Computed values

crystal; symmetry; method; result
CuMnInSe3; P-4, #81; HSE06; "calculated minimum direct band gap 1.42 eV; calculated Eg^SOC 1.39 eV"
InGa2N3; Cmc21; HSE06; calculated minimum direct band gap 2.20 eV
NaBaBO3; C2/m; HSE06; calculated minimum direct band gap 5.56 eV
Zn2SiS4; I-42m, #121; r2SCANh; "calculated minimum direct band gap 4.40 eV; ρ_calc 3.29 g/cm^3; formation energy ΔEcp relative to the most competing phases 6 meV atom⁻¹"
Mg7Al22O40; Cm; r2SCAN0; "calculated minimum direct band gap 7.05 eV; ρ_calc 3.68 g/cm^3; formation energy ΔEcp relative to the most competing phases 44 meV atom⁻¹"
Cu2GaBS4; I-4, #82; HSE06; "calculated minimum direct band gap 3.10 eV; calculated Eg^SOC 3.10 eV; ρ_calc 4.23 g/cm^3; formation energy ΔEcp relative to the most competing phases 9 meV atom⁻¹"
AgAlSeS; I212121, #24; HSE06; calculated minimum direct band gap 2.78 eV
natroxalate (Na2C2O4); -; HSE06; calculated minimum direct band gap 5.12 eV
Ti3SnO8; Immm, #71; HSE06; "calculated minimum direct band gap 3.39 eV; calculated Eg^SOC 3.39 eV"
C6H2F4; P21/c, #14; HSE06; calculated minimum direct band gap 5.34 eV
AgCuCdSnSe4; I-4, #82; HSE06; calculated minimum direct band gap 0.60 eV
AgZn2GaSe4; I-42m, #121; HSE06; calculated minimum direct band gap 1.84 eV